Crystal	Symmetry	System	Method	Remark	Result
Mg3RhSc4	P4/mmm, #123	(110) slab, 6.9 Å thin film	DFT (r2SCAN)	doubtful: the cells may be in different spin or electronic states, so their differences needn't come from the stated change	density of states within about 0.2 eV of the Fermi energy 0.929 states/eV per atom; spin polarisation in the vicinity of the Fermi level -2.47 %
Ba3Fe2O9Pb	P-3m1, #164	neutral lead-on-iron antisite defect, supercell size: 30 atoms, reference: pure elements	r2SCAN+rVV10	doubtful: it includes the strain energy of another functional's geometry	defect formation enthalpy ΔH_f 1.78 eV
F6RaRh	R-3m, #166	(11-20) slab, 3.8 Å thin film	hybrid DFT (HSE06)	-	highest spin magnetic moment among all atomic sites 0.680 μ_B
As3Au4Ba2PSr2	C2, #5	-	DFT-PBEsol	doubtful: it relaxed to a cell whose proportions differ from the given one's by over 8%	mean atomic volume 25.2 Å3/atom
Al3CuGe2Y3	P-62m, #189	(10-10) slab, 6.0 Å thin film	DFT (r2SCAN)	-	calculated bandgap 0.00 eV
AgCuHgS4Si	I-4, #82	-	DFT (LDA)	doubtful: it includes the strain energy of another functional's geometry	E_f -0.48 eV atom⁻¹
CoC6N6H3	P-31m, #162	neutral interstitial nitrogen, 32 atoms/cell	r2SCAN+rVV10	-	total spin magnetic moment of the cell 3 μ_B; highest spin magnetic moment among all atomic sites 2.703 μ_B
Au2InSbSn2	R3m, #160	neutral gold-on-tin antisite defect (next to 4 Au, 3 Sb and 3 Sn), supercell size: 24 atoms, reference: pure elements	DFT-PBEsol	doubtful	defect formation enthalpy ΔH_f 0.13 eV
VNbO4	Pmma	neutral Nb vacancy, 24-atom cell, from the pure elements	DFT (r2SCAN)	-	defect formation enthalpy ΔH_f 3.87 eV
1T-CS2Ta2	-	nanosheet, 2-layer-thick film	HSE06+D3(BJ)	-	density of states within about 0.2 eV of the Fermi energy 0.210 states/eV per atom
Cd2Mg2O7Zn3	R3m, #160	-	DFT (r2SCAN)	-	cell length a 3.296 angstrom; c 57.91 angstrom
GaInPd2Ti2	P-6m2, #187	neutral missing gallium atom, 36 atoms/cell	r2SCAN+SOC	-	density of states within about 0.4 eV of the Fermi energy 0.706 states/eV per atom